LiSr$_{3}$OsO$_{6}$ (space group C2/c) by r2SCAN → energy of formation -2.36 eV per atom
ZnGa2SiO6 (space group Imma) by r2SCAN → energy of formation -2.26 eV per atom
Ti$_{6}$IrCu (space group P2$_{1}$/m) by r2SCAN → energy of formation -0.35 eV per atom
bcc aluminum by r²SCAN+rVV10 → energy of formation 0.11 eV per atom
AgCuO$_{2}$ (space group C2) by r²SCAN+U → energy of formation -0.49 eV per atom
CoThCl$_{6}$ (space group C2/c) by r²SCAN+U+rVV10 → energy of formation -1.94 eV per atom
SrNiF$_{6}$ (space group R$\bar{3}$) by HSE06 → energy of formation -2.58 eV per atom
K$_{2}$NiC$_{25}$N(PF$_{6}$)F$_{4}$ (space group P1) by r²SCAN+rVV10 → energy of formation -0.92 eV per atom
Zr$_{2}$GeO$_{6}$ (space group I4$_{1}$/a) by r2SCAN → energy of formation -3.10 eV per atom
Cu$_{3}$As$_{2}$ (space group Cmcm) by r²SCAN+rVV10 → energy of formation 0.08 eV per atom
Ag$_{2}$HfTiO$_{5}$ (space group P1) by r2SCAN → energy of formation -2.38 eV per atom
ScAlNb$_{2}$Te$_{6}$ (space group P$\bar{3}$m1) by r²SCAN+rVV10 → energy of formation -0.59 eV per atom